First-principles data

Pb<sub>4</sub>RbCs<sub>3</sub>Br<sub>12</sub> (space group No. 229) by DFT (PBEsol) => effective mass of electrons 0.19 mₑ
Mo<sub>2</sub>WS<sub>6</sub> (space group No. 8) by r²SCAN+D3(BJ)+SOC (remark: doubtful) => effective mass of electrons 0.59 mₑ